First-principles data

BaCa3Pd [Pm-3m], neutral B interstitial, 40-atom cell, from the pure elements by DFT-HSE06 (remark: doubtful: it includes the strain energy of another functional's geometry) => formation enthalpy 1.77 eV